optB88-vdW//rev-vdW-DF2 run on the reaction CoCp(CO)2* → Co(CO)2* + (Cp)* on Co(0001) (remark: the same calculation in rev-vdW-DF2 missed its lab check; the path may rise further; only an estimate, as no saddle converged) finished: activation barrier from the adsorbed reactant = 1.28 eV, energy of the transition state relative to the gas-phase reactant = -1.18 eV